DFT results

We ran PET-OMAD-S (machine-learned potential) on In2BP3 [I-4m2] and found that its cell volume per atom is 20.0 A^3/atom. When PbSbO2Br [Cmcm] is calculated with DFT (r2SCAN), the cell volume per atom is 20.2 A^3/atom. We ran PET-MAD-S 1.6 (machine-learned potential) on AlGa3P2Sb2 [Pm] and found that its cell volume per atom is 24.4 A^3/atom. When AlB2P3 [P3m1] is calculated with rev-vdW-DF2, the cell volume per atom is 14.5 A^3/atom.